{"formula": "InGaP2", "sg": "P3m1", "case": "-1% uniaxial strain along [0001]", "xc": "DFT (PBEsol)", "volume [Å³ per atom]": 22.5}
{"formula": "LaLi6Sc intermetallic", "sg": "R-3m, no. 166", "xc": "DFT (PBEsol)", "volume [Å³ per atom]": 22.5}
{"formula": "ordered Zr0.5Ti0.5Ge0.5Si0.5O4", "sg": "I-4m2, no. 119", "case": "pressure: 10 GPa", "xc": "DFT (PBEsol)", "volume [Å³ per atom]": 10.4}
{"formula": "YNi2B2C (yttrium nickel borocarbide)", "sg": "I4/mmm, no. 139", "case": "pressure: 3 GPa", "xc": "PET-OMat-S (machine-learned potential)", "volume [Å³ per atom]": 10.7}